orthorhombic ZrGe2 (space group Fddd)
functional: r2SCAN
bulk modulus: 119 GPa

orthorhombic Ti2VAl (space group Cmcm), (110) facet
functional: r2SCAN
surface energy: 2.1 J/m2

trigonal H2Si2O3 (space group P321)
functional: r2SCAN
bulk modulus: 9 GPa

tetragonal MnCo2As2 (space group I4/mmm)
functional: r2SCAN+rVV10
volume: 15 Å³/atom